Within r²SCAN + one-dimensional multiphonon theory with HSE06 coupling, the Si-vacancy pair (Si_{Ga}–Va_{O}) in ZnGaInO₄ [P2/m, monoclinic] (with its cations ordered, on the O site with 2 Ga + 2 Zn neighbours at a mean 1.99 Å, net spin 1 μB at charge +2 and 0 μB at charge +1, in a metastable form at charge +2) (remark: one charge is never the lowest (negative U); the pair isn't bound at some charges; other routes probably dominate; depends on where the coupling is taken; such values missed their lab check badly, and real capture can be far faster) is found to have a direct non-radiative multiphonon capture cross-section for holes at 300 K, defect initially in charge state +1 of 2e-20 cm². Within r²SCAN + one-dimensional multiphonon theory with HSE06 coupling, the Al-H pair (Al_{Hf}–Hᵢ) in monoclinic HfO₂ (net spin 1 μB at charge +1 and 0 μB at charge 0) (remark: the same atoms are lower as another defect; one charge would lose its carrier to a band; the host also self-traps holes; from an extrapolated curve; such values missed their lab check badly, and real capture can be far faster) is found to have a direct non-radiative multiphonon capture cross-section for holes at 300 K, defect initially in charge state 0 of 4.4e-19 cm². Within DD-r²SCAN + one-dimensional multiphonon theory with HSE06 coupling, an In-on-As antisite defect in CuAu-I ordered In₀.₅Ga₀.₅As (net spin 1 μB at charge +1 and 0 μB at charge 0) (remark: other routes probably dominate; such values missed their lab check badly, and real capture can be far faster) is found to have an electron capture cross section by direct multiphonon emission at 300 K for the defect in charge state +1 of 5.9e-17 cm². A Ga self-interstitial in GaN (net spin 1 μB at charge +2 and 0 μB at charge +1) was studied in HSE06 + one-dimensional multiphonon theory (remark: one vibration describes it poorly; such values missed their lab check badly, and real capture can be far faster), where its direct non-radiative multiphonon capture cross-section for holes at 300 K, defect initially in charge state +1 equals 8.3e-23 cm², its direct non-radiative multiphonon capture cross-section for holes at 150 K, defect initially in charge state +1 equals 1.8e-24 cm², its direct non-radiative multiphonon capture cross-section for holes at 450 K, defect initially in charge state +1 equals 1.1e-21 cm², its direct multiphonon rate coefficient for hole capture at T = 300 K into the defect with initial charge q = +1 equals 8.4e-16 cm³/s and its thermal activation energy of σp near 300 K, hole capture by the defect in charge state +1 equals 0.16 eV.